DFT results

GGA-PBEsol predicts that BaCoS₂O₈ [No. 12] has a formation enthalpy of -1.78 eV atom⁻¹.
r²SCAN predicts that Cd₃ZnS₂Se₂ [No. 35] has a unit-cell parameter a of 8.291 Å, a length of lattice vector b of 8.353 Å and a length of lattice vector c of 5.881 Å.
HSE predicts that the (111) facet of titanium rhodium boride (Ti₂Rh₆B) [No. 225] (13.5 Å thick film) has an E_vac − EF of 5.18 eV.
HSE predicts that the (010) surface of NiV2O6 [Amm2] (5.3 Å film) has a ⟨dNN⟩ of 1.709 Å, a distance between the top and bottom atomic planes of the slab of 5.707 Å and a min. internuclear distance of 1.559 Å.